LiTlBaMg(PO4)2(SO4) (space group P-3) / r2SCAN+rVV10 / mean atomic volume: 12.4 A^3/atom
tetragonal ZnPb₂Si₂O₇ (space group P-42₁m, no. 113) / HSE06 / calculated direct gap E_g^dir: 4.17 eV
hexagonal BeLi₃Na₃S₄ (space group P6₃mc, no. 186) / HSEsol / magnetic moment per atom: 0.00 Bohr magnetons per atom
triclinic La₅CaSi₁₂ON₂₁ (space group P1, no. 1) / HSE06 / mean atomic volume: 12.4 A^3/atom